First-principles data

r²SCAN gives AgAuSn2 (space group R3m) an E_form of 0.0 eV/atom.
r²SCAN gives GaScMgS4 (space group Imma) an E_form of -1.5 eV/atom.
r²SCAN gives Sc2MnSi (space group Amm2) an E_form of -0.5 eV/atom.
r²SCAN predicts that SnAlAgS4 (space group Imma) has an E_form of -0.7 eV/atom.
r2SCAN+rVV10 gives C9H6CoN8O2 (space group C2) an E_form of 0.1 eV/atom.
r²SCAN gives IrKCl2F4 (space group P42/mcm) an E_form of -1.7 eV/atom.
r²SCAN gives YNi5As2 (space group Immm) an E_form of -0.5 eV/atom.
r2SCAN+rVV10 predicts that PuPt3Rb2S6 (space group Fmmm) has an E_form of -1.1 eV/atom.
r²SCAN gives PdRuY4 (space group C2/c) an E_form of -0.5 eV/atom.
r2SCAN+rVV10 predicts that OsOCl4 (space group I4/m) has an E_form of -0.7 eV/atom.
r²SCAN gives NpCs2O2F4 (space group C2/m) an E_form of -3.3 eV/atom.
r²SCAN gives NaLi2VS4 (space group I-42m) an E_form of -1.2 eV/atom.
r²SCAN gives Bi2NbZr6 (space group P-62m) an E_form of -0.3 eV/atom.
r2SCAN+rVV10 predicts that Ba6SbP2Cl3 (space group C2/m) has an E_form of -2.0 eV/atom.
r2SCAN+rVV10 gives Ba4SiAt4 (space group C2/m) an E_form of -1.4 eV/atom.
r²SCAN gives Pd2Y2O5 (space group P42/m) an E_form of -2.4 eV/atom.
r2SCAN+U+rVV10 gives Fe3O16P2 (space group P-1) an E_form of -1.3 eV/atom.
r2SCAN+U predicts that Ba7MnB6O18 (space group R-3) has an E_form of -3.0 eV/atom.
r²SCAN gives InZnAu4 (space group Imma) an E_form of -0.1 eV/atom.
r2SCAN+U+rVV10 predicts that VCuCs2Cl6 (space group P-3m1) has an E_form of -1.7 eV/atom.
r²SCAN gives Co2YGeSi (space group I4mm) an E_form of -0.7 eV/atom.
r²SCAN predicts that AuPt2Si4 (space group R-3m) has an E_form of -0.3 eV/atom.
r²SCAN gives TiTa2Be9 (space group R-3m) an E_form of -0.2 eV/atom.
r²SCAN predicts that CuAgSbO4 (space group Imma) has an E_form of -1.0 eV/atom.
r²SCAN gives ZnAu6Cu5 (space group Immm) an E_form of -0.1 eV/atom.
r²SCAN predicts that V10Ge6C (space group P-31m) has an E_form of -0.5 eV/atom.
r2SCAN+U predicts that TbFe3B4O12 (space group P3121) has an E_form of -2.5 eV/atom.
r²SCAN predicts that CuAg3F6 (space group R-3) has an E_form of -1.4 eV/atom.
r2SCAN+rVV10 predicts that (NH4)4(UO2)2(C2O4)3(SCN)2·2H2O (space group P-1) has an E_form of -1.1 eV/atom.
r²SCAN predicts that CrFeCoAl (space group F-43m) has an E_form of -0.1 eV/atom.
r2SCAN+U predicts that Zn3CuRb4F12 (space group I4/mmm) has an E_form of -2.7 eV/atom.
r²SCAN gives La2Au3Ga (space group Pmm2) an E_form of -0.9 eV/atom.